Computed values

Within optB86b-vdW, single-layer HfSe2 stacked on polar single-layer Al2Se3 with the α-In2Se3 structure (1×1 on 1×1 cells, the polar layer strained to fit, the polar layer's dipole towards HfSe2, which lies on its fourfold side) (remark: not checked against measurements; rough, as the gap is nearly or fully closed) is found to have a valence band offset (HfSe2's edge minus the polar layer's) of -0.485 eV, a valence band edge of HfSe2 relative to the vacuum below the polar layer of -7.000 eV, a conduction band offset (HfSe2's edge minus the polar layer's) of -1.629 eV and a conduction band edge of HfSe2 relative to the vacuum below the polar layer of -6.512 eV.
a heterobilayer with ZrS2 on top of polar CuInP2Se6 (√3×√3 on 1×1 cells, rotated by 30°, the polar layer strained to fit, the polar layer's dipole towards ZrS2, which lies on its side with the Cu) was studied in r²SCAN+rVV10 (remark: not checked against measurements), where its valence band offset (ZrS2's edge minus the polar layer's) equals -1.134 eV, its valence band edge of ZrS2 relative to the vacuum below the polar layer equals -7.070 eV, its conduction band offset (ZrS2's edge minus the polar layer's) equals -1.072 eV and its conduction band edge of ZrS2 relative to the vacuum below the polar layer equals -5.532 eV.